First-principles data

Calculations on the reaction Hf(NH2)2* + 2 F* → Hf vacancy + HfF2(NH2)2(g) at a top Hf atom (originally bonded to 6 F; already out on the surface, 6.3 Å from its lattice site) on fluorinated monoclinic HfO2(-111), with 18.3 F per nm² (in a rebuilt form of the surface, 1.31 nm² cell) with RPBE//r2SCAN+rVV10 (remark: not checked against measurements; the surface has many rebuilt forms, and lower ones may exist; the surface is metastable, as it has a lower form) yield an etch product desorption energy of 0.37 eV.